Simulation summary

PBE predicts that CsCl-type AgMg has a lattice parameter a of 3.333 angstrom. In experiments on it, a = 3.32 Å (B2). PET-MAD-S 1.6 (machine-learned potential) gives rhombohedral ZrSiC2 (R3m, #160) (remark: without LO-TO splitting) a top zone-centre optical mode of 777 cm⁻¹. HSE06 gives the (010) face of beta-platinum diiodide (d_slab = 12.8 Å) a computed band gap E_g of 1.12 eV. Stillinger-Weber (force field) predicts that CdZn4S4Se (R3m) has an atomic volume of 21.2 Å3/atom. PET-OMat-S (machine-learned potential) gives the neutral phosphorus vacancy (V_P) (site 2 of 7) in rhombohedral In6GaP7 (R3m, #160) (42-site supercell, all Δμ = 0 relative to the elemental phases) an E_form of 2.08 eV. SevenNet-l3i5 (machine-learned potential) predicts that orthorhombic TiZrSi4 (F222, #22) has an atomic volume of 15.3 Å3/atom. PBEsol+D3(BJ) gives the (11-20) face of rhombohedral Al2CS (R3m, #160) (d_slab = 10.4 Å) an E_vac − E_CBM of 3.92 eV. r2SCAN gives δ′-niobium mononitride a density of electronic states g(E) within roughly 0.4 eV on either side of the Fermi level of 0.180 states/eV per atom. PBEsol gives cubic Cu4I3Br (P-43m, #215) an atomic volume of 25.0 Å3/atom. PBE+D3(BJ) predicts that a freestanding sheet of monoclinic SnTaSe4 (P2/m, #10) (1L) has a cleaving energy of 0.44 J/m². PBEsol gives a thin (001)-oriented layer of IrGe (thickness ~9 Å, Pb replacing the outermost Ge atoms) a work function of 4.29 eV. rev-vdW-DF2 gives a neutral S vacancy in a sheet of WMo2S6 (36-atom cell) an IP of 5.98 eV.